Simulation summary

Formula	Space group	System	Functional	Remark	Result
reaction CNH* → NH* + C* on Si-terminated TiSi(210) (axes b < c < a)	-	-	harmonic transition-state theory on optB88-vdW//rev-vdW-DF2	the same calculation in rev-vdW-DF2 missed its lab check on barriers	log10 k_fwd (s⁻¹) at 200 °C 0.4; log10 k_fwd (s⁻¹) at 300 °C 2.6; log10 k_fwd (s⁻¹) at 400 °C 4.2
gaseous Y(NH2)	-	name: amidoyttrium	ωB97M-V without VV10//ωB97X-D3(BJ)	-	permanent dipole moment 0.09 D
the gas-phase ligand exchange Ir(CH2CHCH2)(CO)3 + AlH3 → IrH(CO)3 + AlH2(CH2CHCH2)	-	-	transition-state theory with Eckart tunneling on ωB97M-V//ωB97X-D3(BJ)	not checked against measurements	log10(k∞/k_coll) at 100 °C -5.3; log10(k∞/k_coll) at 200 °C -5.0; log10(k∞/k_coll) at 300 °C -4.8; log10(k∞/k_coll) at 400 °C -4.6
the reaction Rh(CH3NC(CH3)NCH2)* → Rh* + CH3NC(CH3)NCH2* on Al/Rh-terminated RhAl(110)	-	-	rev-vdW-DF2	an earlier saddle may be higher	d(Rh–N) at the transition state for the bond being cleaved 2.69 Å; magnitude of the imaginary frequency at the transition state in the rigid-slab approximation 59 1/cm; net QTAIM charge on the adsorbate in the transition state -1.76 e; change in forward activation energy on including zero-point energy 0.00 eV
atomic O adsorbed on clean Nb(110)	-	at an adsorbate coverage of 0.81 per square nanometre	r2SCAN+rVV10	-	shortest adsorbate–surface O–Nb distance 2.02 Å
beta-silicon nitride	-	Si vacancy, charge -3, spin 1/2, about Cs symmetry, nucleus: N with 2 Si at 1.62 Å, 3.04 Å from the atom with the most spin, mean of 2 alike	PBEsol on HSE06 geometries	-	isotropic ¹⁴N hfcc 5.82 MHz; axial part b of the ¹⁴N hyperfine interaction (A∥ = a_iso + 2b) 2.06 MHz; ¹⁴N quadrupole coupling constant e²qQ/h 0.75 MHz; spin-up minus spin-down electron count in the atom's Voronoi cell 0.043 electrons
amorphous SiO2 with 4.1 OH per nm²	-	reaction O-H* + SiMe3(NC4H8) → O-SiMe2(NC4H8)* + CH4 (first ligand exchange), 1.45 nm² cell	transition-state theory on ωB97M-V//r2SCAN+rVV10 with a CCSD(T) cluster correction	r2SCAN+rVV10 missed its lab check on barriers; a barrierless path may exist; one patch of a glass that a learned potential made; the reference surface relaxed to a lower form	log10 of the rate constant in s⁻¹ from the adsorbed state at 100 °C -10.4; log10 of the rate constant in s⁻¹ from the adsorbed state at 200 °C -5.6; log10 of the rate constant in s⁻¹ from the adsorbed state at 300 °C -2.4; log10 of the rate constant in s⁻¹ from the adsorbed state at 400 °C -0.2
H_i in the interfacial region of GeO₂ on Ge(001)	-	0.8 Å into the amorphous GeO2 from interface 1, bonded to 1 O at charge +1, bonded to 1 O at charge -1, Fermi level at the VBM of Ge, against H2 molecules	HSE06 hybrid DFT	one site in one model; includes a wider rearrangement of the stack; the H stays a proton, with its electrons on the stack's own atoms; not checked against measurements	E_f (q = -1) 1.22 eV
ZrAu4	Pnma	r2SCAN structure, axes b < a < c	PBEsol + Boltzmann transport with a constant mean free path	the same calculation in r2SCAN missed its lab check	effective carrier density derived from the magnitude of the averaged Hall coefficient at 295 K 3.19 ×10²² cm⁻³; Hall mobility μH at 295 K per nanometer of mean free path 0.928 cm2/V·s
Cl atom loss from gaseous ZrCl₃(OAc) to form ZrCl₂(OAc)	-	-	r2SCAN-D4//ωB97X-D3(BJ)	not checked against measurements	energy required to break the bond at T = 0 K 4.79 eV
EtSH adsorbed on bare Cu(100)	-	coverage 0.99 per nm², intact	r2SCAN+rVV10	this method missed its lab check	adsorption energy E_ads (negative = exothermic) -1.08 eV
HfSiO₄ glass	-	one Kr atom, at one supercell's bottleneck, ringed by 3 Hf, 4 Si and 7 O atoms and centred 1.6 Å from the nearest atom of the empty host, with a closest Kr–O contact of 2.69 Å	transition-state theory on r2SCAN+rVV10	not checked against measurements; a learned potential made the glass; uncertain by an order of magnitude or more; a real film may be far more permeable	log10 of that cell's dilute-gas permeability in mol/(m s Pa) at 25 °C -59.7; log10 of that cell's dilute-gas permeability in mol/(m s Pa) at 200 °C -42.9; log10 of that cell's dilute-gas permeability in mol/(m s Pa) at 400 °C -34.4; log10 of that cell's dilute-gas permeability in mol/(m s Pa) at 900 °C -25.8
C14 Laves phase KPb₂	-	crystal structure from r2SCAN	r2SCAN + Boltzmann transport with a constant mean free path	not checked against measurements	transverse orbital magnetoresistance Δρ/ρ at Bλ = 100 T nm (averaged over three axes) 2.4 %; transverse orbital magnetoresistance Δρ/ρ at Bλ = 1000 T nm (averaged over three axes) 58 %; relative resistivity change from orbital motion in a longitudinal magnetic field, averaged over three axes at Bℓ = 100 T nm 0.72 %; relative resistivity change from orbital motion in a longitudinal magnetic field, averaged over three axes at Bℓ = 1000 T nm 14 %
wurtzite Al₀.₆₇Sc₀.₃₃N doped with 8.33% Y on the cation sites	-	film orientation (0001), +2% biaxial strain, single quasi-random Al₂₈Sc₁₆Y₄N₄₈ supercell, mono-domain	r2SCAN+rVV10	this method missed its lab check	effective d33 of a film clamped by its substrate, along the film normal 21.48 pm/V
aqueous acid attack by H₃O⁺ on cluster-modeled SiO₂ (SiF₃-OSi(OH)F₂) with hydrolytic Si-O bond rupture	-	microsolvated by 3 extra waters, 1 mol/L etchant, associative route	B3LYP-D4/C-PCM	this method missed its lab check; probably too high, as the hydronium must stay beside the bond	Gibbs free energy rise ΔG (25 °C, between the two barrier-defining points of ωB97M-V) 66.4 kJ/mol
Si₂N₂O/Si(001) stack	-	interface (2)	HSE06 hybrid DFT	one small model of the interface; this method missed its lab check	valence-band offset between Si and amorphous Si₂N₂O, positive when the Si VBM is higher 1.78 eV; conduction band offset (CBO) of amorphous Si₂N₂O relative to Si, positive if the amorphous Si₂N₂O CBM is higher 2.10 eV
an isolated pair of neutral Mn and Ni atoms	-	lowest electronic state found, head-on collision, by centre-of-mass energy	scalar-relativistic CCSD(T)	not checked against measurements	internuclear separation at closest approach for E = 30 eV 1.158 Å; internuclear separation at closest approach for E = 100 eV 0.920 Å; internuclear separation at closest approach for E = 300 eV 0.712 Å; internuclear separation at closest approach for E = 3000 eV 0.3649 Å
HfF₄(100) plus one HfF₄ unit	-	reaction HfCl* + F* + HCl(g) → HfCl2* + HF(g) at the added Hf atom (originally bonded to 6 F), 1.52 nm² slab cell	HSE06-D3(BJ)//r2SCAN+rVV10	not checked against measurements	reaction energy of the ligand's uptake 0.30 eV
gas-phase ion-pair formation e⁻ + ZrCl3(NHMe) → ZrCl2(NHMe)⁺ + Cl⁻ + e⁻	-	-	CCSD(T)//ωB97X-D3(BJ)	not checked against measurements	thermodynamic threshold (T = 0 K) 8.42 eV
gas-phase dissociative ionization e⁻ + AsCl2(SMe) → AsCl2⁺ + SMe + 2 e⁻	-	-	PBE0-D3(BJ)//ωB97X-D3(BJ)	not checked against measurements	thermodynamic threshold (T = 0 K) 11.14 eV
isolated gold adatom on the clean (0001) face of alpha-phase Al₂O₃	-	prior to any reaction with the substrate	rev-vdW-DF2	the same calculation in r2SCAN+rVV10 missed its lab check	Eb = E_slab + E_atom − E_slab+atom 1.02 eV
LiIrSn₄	I4/mcm	crystal structure from r2SCAN	r2SCAN + Boltzmann transport with a constant mean free path	this method missed its lab check; the mean Hall coefficient's sign depends on the scattering that is assumed; the bands' parts of the mean Hall coefficient nearly cancel, so unequal scattering could change even its sign; so anisotropic that a polycrystal's value can lie far from the mean	weak-field ordinary Hall coefficient at 295 K with the magnetic field along the a axis -9.16 ×10⁻¹⁰ m³/C; ordinary Hall coefficient R0 in the low-field limit (T = 295 K, H ∥ c, negative for electrons) -20.4 ×10⁻¹⁰ m³/C; low-field ordinary Hall constant at 295 K, averaged over field directions (positive if hole-like) -12.9 ×10⁻¹⁰ m³/C
HNEt2 adsorbed on hydroxylated monoclinic HfO2(-111), with 2.3 terminal OH and 2.3 bridging OH per nm²	-	coverage 0.76 × 10¹⁴ cm⁻², molecular state	r2SCAN+rVV10	not checked against measurements	adsorption energy E_ads (negative = exothermic) -1.53 eV
wurtzite-type AlN with magnesium substituted on 8.33% and zirconium on 8.33% of the cation sites	-	(0001) film, +3% biaxial strain, one Al₄₀Mg₄Zr₄N₄₈ SQS	r2SCAN+rVV10	not checked against measurements	static dielectric constant perpendicular to c at fixed strain 9.14; static dielectric constant along c at fixed strain 12.45